Calculated properties

Cs2Ag2ZnHgSe4 in C222 by rMS-RPBEl -> hole mass (harmonic mean over directions) 0.553 m_e
ZrAuAl in F-43m by r²SCAN -> hole mass (harmonic mean over directions) 0.302 m_e
RbK4AuP2 in R-3m by MS1 (remark: doubtful) -> hole mass (harmonic mean over directions) 1.125 m_e
NaLaSe2 in P-3m1 by mBJ -> hole mass (harmonic mean over directions) 0.870 m_e
LiIrS2 in P-3m1 by LDA (VWN) -> hole mass (harmonic mean over directions) 0.749 m_e
CsYSe2 in P-3m1 by WC -> hole mass (harmonic mean over directions) 0.440 m_e
HgMg4Se2Te3 in R3m by PBEsol -> hole mass (harmonic mean over directions) 0.230 m_e
VNO in P21/c by LDA -> hole mass (harmonic mean over directions) 0.736 m_e